{"compound": "C6H2F4O2", "space_group": "P21/c", "system": "at 1 GPa", "method": "rVV10", "remark": "doubtful", "hole effective mass (harmonic mean over directions) [m0]": 7.732}